Calculated properties

ferrous pyrophosphate, (010) thin film, approximately 12 Å thick, with Sn on the outermost Fe sites by WC -> magnetic moment 0.48 μB/atom
Ti2MnSe3S3 (Cm, no. 8) by rVV10 -> magnetic moment 0.32 μB/atom
Nb3Mo2Ru, (010) film, about 14 Å thick ({110} on the underlying cubic axes), with Co for the outermost Ru by DFT (r2SCAN) -> magnetic moment 0.09 μB/atom
CrAl3 (P63/mmc, no. 194) by WC -> magnetic moment 0.60 μB/atom
CoAs2O6 (P-31m, no. 162) by r2SCAN+rVV10 (remark: not the ground state) -> magnetic moment 0.33 μB/atom
Mn2VCo6Ge3 (Immm, no. 71) by DFT (PBEsol) -> magnetic moment 1.08 μB/atom
(001)-oriented Mn6FeCo5 surface (Immm, no. 71), film thickness 11.9 Å by vdW-DF-C09 -> magnetic moment 1.85 μB/atom
WFePt2 (P4/mmm), (110) surface, 5.8 Å film by r2SCAN+rVV10 -> magnetic moment 0.82 μB/atom
Pu2Rh2In (P4/mbm), (100) surface, 3.7 Å film by DFT (PBEsol) -> magnetic moment 2.12 μB/atom
Co6Ge2Si (P-62m, no. 189) by optB88-vdW -> magnetic moment 0.58 μB/atom
(100)-oriented K2NiCl4 surface (I4/mmm, no. 139), film thickness 11.8 Å by DFT (r2SCAN) -> magnetic moment 0.29 μB/atom
(100)-oriented MnPd4Cu4 surface (I4/mmm, no. 139), film thickness 7.9 Å by DFT-LDA -> magnetic moment 0.47 μB/atom
Zr2TiGa2 (P4/mbm, no. 127) by r2SCAN+SOC -> magnetic moment 0.44 μB/atom
Rh8Co (I4/mmm), (110) surface, 11.3 Å film by hybrid DFT (HSE06) (remark: not the ground state) -> magnetic moment 1.47 μB/atom
UWB4 (Cmmm, no. 65) by HSE03 (remark: doubtful) -> magnetic moment 0.28 μB/atom
(101)-oriented Co5Si surface (P4/mmm, no. 123), film thickness 9.9 Å by rVV10 -> magnetic moment 1.07 μB/atom
MnFe2Ni (R-3m) by DFT (r2SCAN) -> magnetic moment 2.48 μB/atom
Co8Au (I4/mmm) by HISS -> magnetic moment 1.62 μB/atom
(100)-oriented CrRh2Co surface (I4/mmm, no. 139), film thickness 7.4 Å by HSE12s -> magnetic moment 1.64 μB/atom
Cs4RuO4 (C2/m) by DFT (r2SCAN) -> magnetic moment 0.22 μB/atom
HfNbCrN3 (C2/m, no. 12) by MS1 (remark: not the ground state) -> magnetic moment 0.39 μB/atom
(100)-oriented VAlO3 surface (P21/m, no. 11), film thickness 9.8 Å by vdW-DF2 (remark: not the ground state) -> magnetic moment 0.40 μB/atom
(010)-oriented Sc2MnNiO6 surface (P21/c, no. 14), film thickness 10.7 Å by DFT (r2SCAN) (remark: not the ground state) -> magnetic moment 0.50 μB/atom
MnFe2 (Fmmm), (001) surface, 6.0 Å film by WC -> magnetic moment 1.68 μB/atom
hexagonal GOS by GAM -> magnetic moment 2.80 μB/atom
alpha-Sr2VO4 (I4/mmm), (100) surface, 9.4 Å film by vdW-DF -> magnetic moment 0.12 μB/atom
TaRu3, (0001) film, about 9 Å thick, with Co for the outermost Ru by DFT (r2SCAN) -> magnetic moment 0.59 μB/atom
KCrTe2 (R-3m, no. 166) by WC -> magnetic moment 0.75 μB/atom
(0001)-oriented MnPt3 surface (P63/mmc, no. 194), film thickness 6.7 Å by GAM -> magnetic moment 1.23 μB/atom
Ru2Co5, (0001) thin film, ~14 Å slab cut parallel to {111} of the cubic parent structure, with Ir occupying the outermost Ru sites by DFT (PBEsol) -> magnetic moment 1.30 μB/atom
Cr5Al (P4/mmm), (101) surface, 5.5 Å film by DFT (r2SCAN) (remark: doubtful) -> magnetic moment 0.68 μB/atom
(110)-oriented L21 MnCo2Al surface, film thickness 4.0 Å by DFT (r2SCAN) -> magnetic moment 1.63 μB/atom